SrAl2Se4 (Cccm), Li on Sr's site
functional: r2SCAN+rVV10 with HSE06 band edges
remark: further charges may be stable
ZPL position for electron capture by a center of charge 0: 3.49 eV
relaxation energy for electron capture in charge state 0: 0.41 eV
mean energy of the phonons coupled to electron capture by a center of charge 0: 33 meV
lower bound on the HR factor for electron capture at charge 0: 12.2
classical CC-diagram barrier to nonradiative electron trapping by a defect of charge 0: 5.78 eV
free-to-bound emission peak (radiative electron capture, initial q = 0): 3.08 eV